Within r2SCAN meta-GGA, an O atom (bonded to 3 In; 3.83 Å from the defect) at an O vacancy (charge +2; the missing O was bonded to 1 In, 1 Ga and 2 Zn; nearest metals Zn at 1.9 Å, Ga at 2.4 Å, Zn at 2.5 Å, In at 2.6 Å and Ga at 3.4 Å) in InGaZnO<sub>4</sub> (amorphous) (remark: such values missed their lab check; a learned potential made the glass; includes a lasting rearrangement of the glass) is found to have a quadrupole coupling C_Q of ¹⁷O of 4.93 MHz and a field-gradient asymmetry η of 0.79. An O atom (bonded to 2 In, 1 Ga and 1 Zn at 2.02 to 2.18 Å) in non-crystalline In–Ga–Zn oxide with [In]:[Ga]:[Zn] = 3:2:1 (defect-free, quenched sample 2) was studied in LAK on r2SCAN geometries (remark: such values missed their lab check; a learned potential made the glass), where its quadrupole coupling C_Q of ¹⁷O equals -2.78 MHz. An O atom (bonded to 3 In at 2.07 to 2.17 Å) in non-crystalline In–Ga–Zn oxide with [In]:[Ga]:[Zn] = 4:2:3 (defect-free, quenched sample 5) was studied in HSE06 on r2SCAN geometries (remark: such values missed their lab check; a learned potential made the glass), where its quadrupole coupling C_Q of ¹⁷O equals 4.65 MHz. Within LAK on r2SCAN geometries, an O atom (bonded to 3 In; 3.23 Å from the defect) at interstitial H (charge -1; as a hydroxyl; nearest metals Zn at 2.4 Å, Ga at 2.9 Å, In at 2.9 Å, In at 2.9 Å and In at 3.0 Å) in non-crystalline In–Ga–Zn oxide with [In]:[Ga]:[Zn] = 2:1:1 (remark: such values missed their lab check; a learned potential made the glass; it may ionize in a larger cell; metals trap two of the electrons, and in HSE06 such forms are almost never as stable as charge +1; the sign means little, as η is near 1) is found to have a quadrupole coupling C_Q of ¹⁷O of 4.07 MHz. An O atom (bonded to 3 In and 1 Zn at 1.99 to 2.25 Å) in non-crystalline In–Ga–Zn oxide with [In]:[Ga]:[Zn] = 2:1:2 (defect-free, quenched sample 1) was studied in HSE06 on r2SCAN geometries (remark: such values missed their lab check; a learned potential made the glass), where its quadrupole coupling C_Q of ¹⁷O equals 1.92 MHz. An O atom (bonded to 3 In; 3.18 Å from the defect) at an O vacancy (charge +2; the missing O was bonded to 2 In and 1 Ga; nearest metals In at 2.1 Å, In at 2.4 Å, Ga at 2.6 Å, Ga at 3.6 Å and In at 3.7 Å) in amorphous In-Ga oxide (In:Ga = 1:1) was studied in LAK on r2SCAN geometries (remark: such values missed their lab check; a learned potential made the glass; includes a lasting rearrangement of the glass), where its quadrupole coupling C_Q of ¹⁷O equals 4.48 MHz. An O atom (bonded to 1 In, 1 Ga and 1 Zn; to 1 In and 2 Zn without the defect; 2.78 Å from the defect) at an O vacancy holding one H (charge +1; as H on metal; the missing O was bonded to 1 In, 2 Ga and 1 Zn; nearest metals Ga at 1.8 Å, Zn at 1.9 Å, In at 2.6 Å, Ga at 2.9 Å and Ga at 3.3 Å) in non-crystalline In–Ga–Zn oxide with [In]:[Ga]:[Zn] = 1:3:6 was studied in r2SCAN meta-GGA (remark: such values missed their lab check; a learned potential made the glass; includes a lasting rearrangement of the glass), where its quadrupole coupling C_Q of ¹⁷O equals 5.43 MHz and its field-gradient asymmetry η equals 0.20. Within HSE06 on r2SCAN geometries, an O atom (bonded to 3 Ga; 3.09 Å from the defect) at interstitial H (charge +1; as a hydroxyl; nearest metals Ga at 2.4 Å, Ga at 2.5 Å, Ga at 2.8 Å, Ga at 3.3 Å and Ga at 3.3 Å) in Ga<sub>2</sub>O<sub>3</sub> (amorphous) (remark: such values missed their lab check; a learned potential made the glass; includes a lasting rearrangement of the glass) is found to have a quadrupole coupling C_Q of ¹⁷O of 5.47 MHz. An O atom (neighbours Ga at 1.94 Å (which has 5 O), Zn at 2.05 Å (4 O), In at 2.21 Å (5 O), In at 2.23 Å (6 O); 2.57 Å from the defect) at an O vacancy (charge +2; the missing O was bonded to 3 In and 1 Zn; nearest metals Zn at 2.1 Å, In at 2.4 Å, In at 2.7 Å, In at 2.8 Å and Ga at 3.2 Å) in amorphous In-Ga-Zn oxide (In:Ga:Zn = 4:1:1) was studied in r2SCAN meta-GGA (remark: such values missed their lab check; a learned potential made the glass; includes a lasting rearrangement of the glass), where its quadrupole coupling C_Q of ¹⁷O equals 3.39 MHz and its field-gradient asymmetry η equals 0.56. An O atom (bonded to 3 In; 3.03 Å from the defect) at an O vacancy (charge +2; the missing O was bonded to 1 In and 2 Ga; nearest metals Ga at 2.1 Å, In at 2.4 Å, Ga at 2.6 Å, In at 3.3 Å and In at 3.3 Å) in amorphous InGaO_x (In/Ga = 2/1) was studied in HSE06 on r2SCAN geometries (remark: such values missed their lab check; a learned potential made the glass), where its quadrupole coupling C_Q of ¹⁷O equals 2.57 MHz. Within HSE06 on r2SCAN geometries, an O atom (bonded to 3 In and 1 Ga at 1.99 to 2.28 Å) in non-crystalline In–Ga–Zn oxide with [In]:[Ga]:[Zn] = 3:1:1 (defect-free, quenched sample 2) (remark: such values missed their lab check; a learned potential made the glass) is found to have a quadrupole coupling C_Q of ¹⁷O of 2.14 MHz. Within r2SCAN meta-GGA, an O atom (neighbours In at 2.05 Å (which has 5 O), In at 2.09 Å (5 O), In at 2.17 Å (5 O); 2.78 Å from the defect) at an O vacancy (charge +2; the missing O was bonded to 4 In; nearest metals In at 2.1 Å, In at 2.2 Å, In at 2.9 Å, In at 3.0 Å and In at 3.9 Å) in In<sub>2</sub>O<sub>3</sub> (amorphous) (remark: such values missed their lab check; a learned potential made the glass) is found to have a quadrupole coupling C_Q of ¹⁷O of 3.44 MHz and a field-gradient asymmetry η of 0.10.